{"formula": "Ni2In-type MnCoGe", "xc": "GGA-PBEsol", "calculated Eg [eV]": 0.00}
{"formula": "CaLa2InN", "sg": "P4/mmm", "xc": "GGA-PBEsol", "incompressibility [GPa]": 67}
{"formula": "LaRuCoB2", "sg": "I-4m2", "xc": "HSE06 hybrid DFT", "DOS near EF (about ±0.2 eV) [states/eV per atom]": 0.141, "Voigt–Reuss–Hill shear modulus [GPa]": 69.37, "modulus of elasticity (Hill average) [GPa]": 176.7, "second-order elastic constant C11 [GPa]": 312.7, "second-order elastic constant C12 [GPa]": 78.13, "second-order elastic constant C13 [GPa]": 55.48}
{"formula": "Na3EuBi2S6", "sg": "C2/m", "xc": "BEEF-vdW", "calculated Eg [eV]": 0.00}